Computed values

r2SCAN gives cubic gadolinium hexaboride [Pm$\bar{3}$m] a spectral reflectance R(λ) at 450 nm of 23 %, a spectral reflectance R(λ) at 550 nm of 18 %, a spectral reflectance R(λ) at 633 nm of 26 % and a spectral reflectance R(λ) at 650 nm of 37 %. r2SCAN+rVV10 predicts that MgBi2 [Cmcm] has a spectral reflectance R(λ) at 450 nm of 59 %, a spectral reflectance R(λ) at 550 nm of 58 %, a spectral reflectance R(λ) at 633 nm of 63 % and a spectral reflectance R(λ) at 650 nm of 64 %.